[r2SCAN] tetragonal RuNiCu4Al6 (P4mm), neutral V_Al center (site 6 of 6), 48-atom supercell, elemental reference states: formation energy = 3.62 eV
[PBEsol] tetragonal CaMgGa2Al (I-4m2): lowest optical phonon at the zone centre (negative if imaginary) = 104.8 cm⁻¹
[r2SCAN] VGe (P213), (001) surface, 9.6 Å film: density of states within about 0.2 eV of the Fermi level = 0.529 states/eV per atom
[WC] Ti5In2 (C2/m): density of states within about 0.4 eV of the Fermi level = 1.174 states/eV per atom